First-principles data

## UFe2P2 [#129]
DFT-PBEsol results
lowest q = 0 optical phonon frequency ν_opt (minus sign if imaginary): 72.49 1/cm

## C10H6Al2F4N4 [#12], on the lattice of C10H6Ga2F4N4
mBEEF results
computed E_gap: 4.17 eV

## Hf2SnV2S10 [#164], on the lattice of Hf2SnV2Se10
DFT-PBEsol results
net magnetization: 0.14 μB per atom

## Fe4CoPb2 [R-3m]
MACE-MPA-0 (machine-learned potential) results
lowest q = 0 optical phonon frequency ν_opt (minus sign if imaginary): 51.02 1/cm

## Ga2ScAlO6 [#12]
WC results
CBM effective mass: 0.34 m₀

## NaNbO3 [#221], at 2 GPa
WC results
remark: doubtful
CBM effective mass: 0.39 m₀

## Cd6SSeTe4 [#8]
DFT-r2SCAN results
bulk modulus: 27 GPa

## BaIrRhO6 [#149]
PBEsol+DMFT results
largest persistent d-electron local moment in the paramagnet: 0.043 μB
largest instantaneous d-shell moment m_inst: 1.282 μB
quasiparticle mass enhancement: 1.011

## ordered Mo0.75W0.25Te2 [#44], -2.4% uniaxial strain along [100], other dimensions held
r2SCAN+rVV10 results
remark: doubtful
CBM effective mass: 0.47 m₀

## CrAu3 [#221], -2% biaxial strain in the (001) plane
DFT-HSE06 results
net magnetization: 1.18 μB per atom

## Ga4Si2TeSe [I-4], at 4 GPa
DFT-HSE06 results
computed Eg^dir: 1.492 eV

## Cs4Pb2Cl4IBr3 [Amm2]
DFT-r2SCAN results
optical reflectivity at a wavelength of 589 nm: 10.26 %
refractive index at 589 nm: 1.942
extinction coefficient at 589 nm: 0.000
photon energy at which the absorption coefficient reaches 10 μm⁻¹: 3.914 eV

## Pb4MnSe2Te3 [#107]
r2SCAN+rVV10 results
remark: not the ground state
volume: 30.4 Å^3/atom

## InCuO [#67], at 2.5 GPa
DFT-PBEsol results
remark: doubtful: it relaxed to a cell whose proportions differ from the given one's by over 8%
volume: 15.6 Å^3/atom

## Pb2Sn2MgSe5 [#160]
PET-OMat-S (machine-learned potential) results
c44: 35.36 GPa
νH: 0.290
longitudinal sound velocity vl (polycrystalline): 3.456 km s⁻¹
vt (polycrystal): 1.879 km s⁻¹
Debye temperature (elastic): 207.2 K

## LaHg2Tl [#225]
PET-MAD-S 1.6 (machine-learned potential) results
lowest q = 0 optical phonon frequency ν_opt (minus sign if imaginary): 70.83 1/cm